Computed values

compound; symmetry; system; method; remark; result
diffusion of the interstitial H along the coincidence interface of tetragonal MoSi2(110) with two sheets of graphene; -; matched at 4:13 surface cells, rotated by 13.9°, graphene strained by 2.1% and 1.8%; r2SCAN+rVV10; "the same calculation in r2SCAN missed its lab check; an idealized interface"; "activation energy for migration along [1̄11] 0.68 eV; migration energy barrier for the in-plane direction perpendicular to [1̄11] 0.68 eV; lowest-direction migration energy relative to bulk 0.31 eV; migration barrier in the easiest direction minus the bulk's, plus the segregation energy -0.93 eV"
VN; P-6m2; Bi migration by the vacancy mechanism, on V's site, paired with a vacancy of V; PBEsol on r2SCAN geometries; "not checked against measurements; a structure wasn't relaxed in its final electronic state; activation energies built on it missed their lab check"; "in-plane migration barrier, (001) plane 3.21 eV; E_m (3D), upper bound 3.41 eV; energy of the highest solute–vacancy exchange transition state above the lowest-energy solute–vacancy pair 1.67 eV"
HfC; Fm-3m; W migration by the interstitial mechanism; PBEsol on r2SCAN geometries; not checked against measurements; "barrier to long-range 3D migration 1.00 eV; solution energy at the highest saddle point, relative to bulk W 11.27 eV"
diffusion of the interstitial Cu along the Σ17 (410)[001] symmetric tilt grain boundary in rock-salt TiN; -; -; RPBE; "not checked against measurements; a path might leave an antisite behind; not relaxed in its magnetic state"; "activation energy for migration along [14̄0] 5.05 eV; lowest-direction migration energy relative to bulk -0.64 eV; migration barrier in the easiest direction minus the bulk's, plus the segregation energy -7.32 eV"
Au; Fm3̄m, no. 225; vacancy-mediated Ni diffusion, on Au's site, paired with a vacancy of Au; RPBE on r2SCAN geometries; not checked against measurements; "barrier to long-range 3D migration 0.76 eV; energy of the highest solute–vacancy exchange transition state above the lowest-energy solute–vacancy pair 0.76 eV; vacancy–solute binding energy, positive for attraction 0.03 eV"
niobium boride (NbB₂); P6/mmm, no. 191; vacancy-mediated Ga diffusion, on Nb's site, paired with a vacancy of Nb; RPBE on r2SCAN geometries; "not checked against measurements; activation energies built on it missed their lab check"; "in-plane migration barrier, (001) plane 4.44 eV; E_m (3D), upper bound 7.76 eV; energy of the highest solute–vacancy exchange transition state above the lowest-energy solute–vacancy pair 4.44 eV"
diffusion of the interstitial F along the Σ5 (310)[001] symmetric tilt grain boundary in L12 Al3Sc; -; -; RPBE; "not checked against measurements; may depend on the cell's width"; "activation energy for migration along [001] 0.72 eV; lowest-direction migration energy relative to bulk 0.22 eV; migration barrier in the easiest direction minus the bulk's, plus the segregation energy -1.07 eV"
diffusion of the pair of substitutional Sn and a vacancy on Si sites along the (131) twin boundary in C54 TiSi2; -; with a the shortest axis and c the longest; r2SCAN meta-GGA; not checked against measurements; "activation energy for migration along [101̄] 1.62 eV; migration energy barrier for the in-plane direction perpendicular to [101̄] 2.07 eV; lowest-direction migration energy relative to bulk 0.83 eV; migration barrier in the easiest direction minus the bulk's, plus the segregation energy -0.63 eV"
tantalum nitride (Ta₄N₃); I4/mmm, no. 139; Al hopping between interstitial positions, vacancy-ordered rock-salt structure; r2SCAN meta-GGA; "not checked against measurements; the ideal crystal is unstable in this method"; "in-plane migration barrier, (001) plane 2.83 eV; E_m (3D), upper bound 4.06 eV; solution energy at the highest saddle point, relative to bulk Al 8.87 eV"
molybdenum carbide (MoC); P6̄m2, no. 187; vacancy-mediated Sn diffusion, on Mo's site, paired with a vacancy of Mo; optB86b-vdW on r2SCAN geometries; "not checked against measurements; activation energies built on it missed their lab check"; "in-plane migration barrier, (001) plane 3.78 eV; E_m (3D), upper bound 3.94 eV; energy of the highest solute–vacancy exchange transition state above the lowest-energy solute–vacancy pair 1.69 eV"
niobium carbide (NbC); Fm3̄m, no. 225; vacancy-mediated Be diffusion, on Nb's site, paired with a vacancy of Nb; r2SCAN meta-GGA; "not checked against measurements; activation energies built on it missed their lab check"; "barrier to long-range 3D migration 3.24 eV; energy of the highest solute–vacancy exchange transition state above the lowest-energy solute–vacancy pair 2.09 eV"
diffusion of the pair of substitutional P and a vacancy on Si sites in bulk tetragonal MoSi2; -; -; RPBE; the same calculation in r2SCAN missed its lab check; diffusion barrier 0.77 eV
diffusion of the O vacancy along the (100) twin boundary in monoclinic HfO₂; -; charge 0; DD-PBE0; "the same calculation in r2SCAN missed its lab check; not relaxed in its magnetic state"; "activation energy for migration along [001] 1.94 eV; lowest-direction migration energy relative to bulk -0.14 eV; migration barrier in the easiest direction minus the bulk's, plus the segregation energy -0.13 eV"
Cu; Fm-3m; Be migration by the vacancy mechanism, on Cu's site, paired with a vacancy of Cu; PBEsol on r2SCAN geometries; not checked against measurements; "barrier to long-range 3D migration 0.66 eV; energy of the highest solute–vacancy exchange transition state above the lowest-energy solute–vacancy pair 0.61 eV; vacancy–solute binding energy, positive for attraction 0.03 eV"
molybdenum silicide (Mo₃Si); Pm3̄n, no. 223; vacancy-mediated Ta diffusion, on Mo's site, paired with a vacancy of Mo; r2SCAN meta-GGA; "not checked against measurements; an upper bound; activation energies built on it missed their lab check"; "E_m along [100] 3.45 eV; E_m (3D), upper bound 3.76 eV; energy of the highest solute–vacancy exchange transition state above the lowest-energy solute–vacancy pair 1.00 eV"
NiSi2; Fm-3m; Rh migration by the interstitial mechanism; RPBE on r2SCAN geometries; not checked against measurements; "barrier to long-range 3D migration 2.50 eV; solution energy at the highest saddle point, relative to bulk Rh 2.61 eV"
tantalum nitride (Ta₂N); P3̄1m, no. 162; W hopping between interstitial positions; r2SCAN meta-GGA; not checked against measurements; "in-plane migration barrier, (001) plane 2.14 eV; barrier to long-range 3D migration 2.35 eV"
hafnium boride (HfB₂); P6/mmm, no. 191; Mo hopping between interstitial positions; r2SCAN meta-GGA; "not checked against measurements; a lower path may be missing"; "in-plane migration barrier, (001) plane 2.07 eV; E_m (3D), upper bound 2.22 eV; activation energy for migration as a true interstitial, with no stop on a host atom's site 0.95 eV"
diffusion of the pair of substitutional Mg and a vacancy on Si sites in bulk MnP-type NiSi; -; -; r2SCAN meta-GGA; not checked against measurements; diffusion barrier 1.34 eV
diffusion of the interstitial O along the coincidence interface of Al-terminated θ-CuAl2(001) with O-terminated α-quartz SiO2(0001); -; matched at 3:5 surface cells, rotated by 15°, SiO2 strained by 3.5% and -0.4%; RPBE; "the same calculation in r2SCAN missed its lab check; an idealized interface"; "activation energy for migration along [010] 1.84 eV; activation energy for migration along [1̄00] 1.84 eV; lowest-direction migration energy relative to bulk 0.76 eV; migration barrier in the easiest direction minus the bulk's, plus the segregation energy -0.32 eV"
diffusion of the interstitial H along the coincidence interface of Si-terminated NiSi2(111) with Si-terminated 3C-SiC(111); -; matched at 9:13 surface cells, rotated by 13.9°, SiC strained by 2.9% and 2.9%; RPBE; "the same calculation in r2SCAN missed its lab check; an idealized interface; some host atoms leave their sites in the lowest form"; "activation energy for migration along [1̄01] 0.93 eV; activation energy for migration along [12̄1] 0.93 eV; lowest-direction migration energy relative to bulk 0.76 eV; migration barrier in the easiest direction minus the bulk's, plus the segregation energy -0.44 eV"
diamond (C); -; As hopping between interstitial positions, path: the lowest for long-range travel, charge -1; r2SCAN meta-GGA; a change of spin could lower the barrier; activation energy for migration 8.08 eV
cobalt silicide (CoSi₂); Fm3̄m, no. 225; Ir hopping between interstitial positions; r2SCAN meta-GGA; not checked against measurements; "barrier to long-range 3D migration 3.04 eV; solution energy at the highest saddle point, relative to bulk Ir 2.25 eV"
theta-TaN; P6̄m2, no. 187; vacancy-assisted diffusion of substitutional Mo on Ta sites, path: the lowest for long-range travel within one plane; RPBE; not checked against measurements; activation energy for migration 3.42 eV
diffusion of the interstitial N along the (101)[010] symmetric tilt grain boundary in θ-CuAl2; -; -; DFT (PBEsol); "not checked against measurements; a lower structure of the clean boundary exists"; "activation energy for migration along [010] 2.44 eV; activation energy for migration along [1̄01] 2.44 eV; lowest-direction migration energy relative to bulk 0.88 eV; migration barrier in the easiest direction minus the bulk's, plus the segregation energy 0.36 eV"
niobium nitride (Nb₂N); P3̄1m, no. 162; vacancy-mediated Zr diffusion, on Nb's site, paired with a vacancy of Nb; r2SCAN meta-GGA; "not checked against measurements; activation energies built on it missed their lab check"; "in-plane migration barrier, (001) plane 3.11 eV; E_m (3D), upper bound 3.72 eV; energy of the highest solute–vacancy exchange transition state above the lowest-energy solute–vacancy pair 2.77 eV"
ScAl intermetallic; Pm3̄m, no. 221; vacancy-mediated Bi diffusion, starting from Bi on Sc's site and a vacancy of Sc, whose lowest pair has Bi moved to Al's site; r2SCAN meta-GGA; "not checked against measurements; the whole cell distorts, so it may depend on the cell's size; an upper bound; activation energies built on it missed their lab check"; "barrier to long-range 3D migration 1.53 eV; energy of the highest solute–vacancy exchange transition state above the lowest-energy solute–vacancy pair 1.51 eV"
TiSi; Pnma; In migration by the interstitial mechanism, axes b < c < a; r2SCAN meta-GGA; not checked against measurements; "E_m along [100] 2.22 eV; barrier to long-range 3D migration 2.79 eV; solution energy at the highest saddle point, relative to bulk In 8.11 eV; ΔE (true interstitial − most stable form, on a host atom's site) 1.84 eV; activation energy for migration as a true interstitial, with no stop on a host atom's site 0.95 eV"
cubic Y₂O₃; -; Al hopping between interstitial positions, path: the lowest for long-range travel, charge +1; DFT (PBEsol); not checked against measurements; activation energy for migration 0.84 eV
zinc-blende InP; -; vacancy-assisted diffusion of substitutional S on P sites, path: the lowest for long-range travel, charge +2; DFT (PBEsol); the pair may not be bound; activation energy for migration 2.01 eV
tantalum carbide (Ta₂C); P3̄m1, no. 164; Na hopping between interstitial positions; r2SCAN meta-GGA; not checked against measurements; "in-plane migration barrier, (001) plane 1.86 eV; E_m (3D), upper bound 4.54 eV; solution energy at the highest saddle point, relative to bulk Na 10.38 eV"
titanium aluminum carbide (Ti₂AlC); P6₃/mmc, no. 194; Rh hopping between interstitial positions; RPBE on r2SCAN geometries; not checked against measurements; "in-plane migration barrier, (001) plane 0.47 eV; E_m (3D), upper bound 7.51 eV; solution energy at the highest saddle point, relative to bulk Rh 0.33 eV"